## Sc2Ni2Si in Immm
r2SCAN results
remark: without LO-TO splitting
highest phonon wavenumber at q = 0 (without LO–TO splitting): 384 cm^-1

## TiRh4Al3 in P4/mmm
PET-OMat-S (machine-learned potential) results
volume: 13.9 Å3/atom